At the PBEsol + spin-orbit coupling level, Ni₂AuSn₄ [#166] shows a resistivity rise at 300 K of 0.35 % per K, a resistivity at 77 K of 2.0 μΩ cm, a resistivity of 8nm wire along best of three axes at 300 K of 21 μΩ cm, a current weighted mean free path at 300 K of 13 nm, a Drude lifetime at 300 K of 14 fs and an electronic thermal conductivity by Wiedemann Franz at 300 K of 67 W/(m K).
At the r2SCAN and r2SCAN+rVV10 level, InSe [#12] shows a highest polar longitudinal frequency of 211 cm-1.
At the HSE06 + spin-orbit coupling level, mobile holes (h⁺) in InAlSnF₆ [#8] shows a Seebeck coefficient at 900 K (doping 1e+18 per cm³) of 825 μV/K, a Seebeck coefficient at 900 K (doping 1e+19 per cm³) of 626 μV/K, a Seebeck coefficient at 900 K (doping 1e+20 per cm³) of 427 μV/K and a Seebeck coefficient at 900 K (doping 1e+21 per cm³) of 226 μV/K.
According to r2SCAN+U, Sc₃CrO₆ [#148] has a rms displacement along one axis at 298 K (Sc) of 0.060 Å, a rms displacement along one axis at 298 K (Cr) of 0.055 Å and a rms displacement along one axis at 298 K (O) of 0.069 Å.
At the DFT (r2SCAN) level, YOS [Cmce] (at 300 K) shows a cubic forces at classical thermal displacements percent of harmonic of 15, a four phonon percent of heat carrying phonons scattering of 5 and a tunnelling percent of conductivity of 6.
According to r2SCAN+rVV10, GeTe₂F₁₂ [#58] (300 K) has a frequency below which heat is carried (50%) of 31 cm-1 and a frequency below which heat is carried (90%) of 308 cm-1.
According to HSE06 + spin-orbit coupling, free carriers (electrons) in Mg₆CdZnO₈ [#123] has a Seebeck coefficient at 900 K (doping 1e+18 per cm³) of -481 μV/K, a Seebeck coefficient at 900 K (doping 1e+19 per cm³) of -286 μV/K and a Seebeck coefficient at 900 K (doping 1e+20 per cm³) of -116 μV/K.
At the DFT (r2SCAN) level, K2SrV4O12 [P4/nbm] shows an electronic permittivity of 3.08, an ionic permittivity of 5.13, a refractive index of 1.76, a birefringence of 0.094, a reflectance below the gap of 0.075 and an electronic polarisability of 31.0 Å³ per formula unit.